Simulation summary

crystal	case	functional	remark	result
vacant O site near the boundary between non-crystalline HfO2 and non-crystalline InGa3Zn2O8	4.4 Å into the amorphous HfO2 from interface 1, at a site bonded to 3 Hf	HSE06 hybrid DFT	one site in one model; one charge is only metastable; this method missed its lab check	+1/0 trap level above the valence band edge of amorphous InGa3Zn2O8 4.50 eV; E_c − E(+1/0), amorphous InGa3Zn2O8 -1.64 eV; +1/0 trap level above the valence band edge of amorphous HfO2 3.97 eV; E_c − E(+1/0), amorphous HfO2 1.58 eV
an O vacancy near the interface of amorphous Al2O3 on amorphous InGa3Zn2O8	2.4 Å into the amorphous InGa3Zn2O8 from interface 1, at a site bonded to 2 Ga + 2 Zn	HISS	one site in one model; the glass itself may hold the carrier; includes a wider rearrangement of the stack; not converged with the cell's size; a lower structure may be missing; the same calculation in HSE06 missed its lab check	+2/0 trap level above the valence band edge of amorphous InGa3Zn2O8 3.28 eV